Calculated properties

When LiAgClBr [P4/mmm, no. 123] (+1.2% (100) biaxial strain) is calculated with PBE+D3 (remark: without LO-TO splitting), the top zone-centre optical mode is 163 cm-1.